DFT results

At the r2SCAN with HSE06 band edges level, an Al_Sn center in Ca2SnO4 (dicalcium stannate) in Imma, No. 74 (remark: further charges may be stable) shows a no-phonon line energy for electron trapping by the defect in charge state 0 of 2.24 eV, a relaxation energy for electron capture in charge state 0 of 1.06 eV, a mean energy of the phonons coupled to electron capture by a center of charge 0 of 58 meV, a lower limit of the Huang-Rhys parameter for electron capture at q = 0 of 18.4, a classical barrier for nonradiative electron capture in the 0 charge state of 0.33 eV and a luminescence band maximum for radiative capture of an electron by the defect with charge 0 of 1.19 eV.

According to r2SCAN with HSE06 band edges, a V_O center in KErO2 in R-3m, No. 166 (remark: further charges may be stable) has a no-phonon line energy for electron trapping by the defect in charge state +2 of 3.08 eV, a relaxation energy for electron capture in charge state +2 of 0.92 eV, a mean energy of the phonons coupled to electron capture by a center of charge +2 of 44 meV, a lower limit of the Huang-Rhys parameter for electron capture at q = +2 of 20.7, a classical barrier for nonradiative electron capture in the +2 charge state of 1.28 eV and a luminescence band maximum for radiative capture of an electron by the defect with charge +2 of 2.16 eV.

According to r2SCAN with HSE06 band edges, a H_i center in K2HfH6 in P-62m, No. 189 has a no-phonon line energy for electron trapping by the defect in charge state 0 of 2.47 eV, a relaxation energy for electron capture in charge state 0 of 0.68 eV, a mean energy of the phonons coupled to electron capture by a center of charge 0 of 126 meV, a classical barrier for nonradiative electron capture in the 0 charge state of 1.17 eV, a luminescence band maximum for radiative capture of an electron by the defect with charge 0 of 1.79 eV and a FWHM at room temperature of the luminescence from electron capture by a centre of charge 0 of 0.70 eV.

According to r2SCAN with HSE06 band edges, a V_O center in BaPr2Sc2O7 in P42/mnm, No. 136 (Wyckoff 8j, x = 0.31, y = 0.31, z = 0.29) (remark: further charges may be stable) has a zero-phonon energy for hole capture at a centre of charge +1 of 3.06 eV, a dFC (hole capture, initial charge state +1) of 0.84 eV, an average vibrational quantum for hole capture by a center of charge +1 of 53 meV, a lower-bound Huang-Rhys factor for capture of a hole by the defect with charge +1 of 15.9, a crossing-point barrier for nonradiative multiphonon hole capture by the center in charge state +1 of 1.47 eV and an emission peak energy for radiative hole capture in charge state +1 of 2.22 eV.

According to r2SCAN with HSE06 band edges, a V_Ba center in Ba2ZnN2 in I4/mmm, No. 139 (remark: further charges may be stable) has a zero-phonon energy for hole capture at a centre of charge +1 of 1.07 eV, a dFC (hole capture, initial charge state +1) of 0.37 eV, an average vibrational quantum for hole capture by a center of charge +1 of 73 meV, a lower-bound Huang-Rhys factor for capture of a hole by the defect with charge +1 of 5.1, a crossing-point barrier for nonradiative multiphonon hole capture by the center in charge state +1 of 0.32 eV and an emission peak energy for radiative hole capture in charge state +1 of 0.69 eV.

According to r2SCAN with HSE06 band edges, a B_Zr center in monoclinic zirconium(IV) oxide in P21/c, No. 14 has a no-phonon line energy for electron trapping by the defect in charge state 0 of 4.16 eV, a relaxation energy for electron capture in charge state 0 of 1.26 eV, a mean energy of the phonons coupled to electron capture by a center of charge 0 of 61 meV, a lower limit of the Huang-Rhys parameter for electron capture at q = 0 of 20.6, a classical barrier for nonradiative electron capture in the 0 charge state of 1.68 eV and a luminescence band maximum for radiative capture of an electron by the defect with charge 0 of 2.91 eV.

According to r2SCAN with HSE06 band edges, a Cl_O center in BaSbO2Cl in Cmcm, No. 63 has a zero-phonon energy for hole capture at a centre of charge 0 of 2.99 eV, a dFC (hole capture, initial charge state 0) of 1.71 eV, an average vibrational quantum for hole capture by a center of charge 0 of 34 meV, a crossing-point barrier for nonradiative multiphonon hole capture by the center in charge state 0 of 0.24 eV, an emission peak energy for radiative hole capture in charge state 0 of 1.28 eV and an emission bandwidth at room temperature for hole capture by a center of charge 0 of 0.75 eV.

At the r2SCAN with HSE06 band edges level, an O_i center in La2WO6 in Pmn21, No. 31 (remark: further charges may be stable) shows a no-phonon line energy for electron trapping by the defect in charge state -1 of 2.40 eV, a relaxation energy for electron capture in charge state -1 of 1.39 eV, a mean energy of the phonons coupled to electron capture by a center of charge -1 of 67 meV, a lower limit of the Huang-Rhys parameter for electron capture at q = -1 of 20.7, a classical barrier for nonradiative electron capture in the -1 charge state of 0.18 eV and a luminescence band maximum for radiative capture of an electron by the defect with charge -1 of 1.01 eV.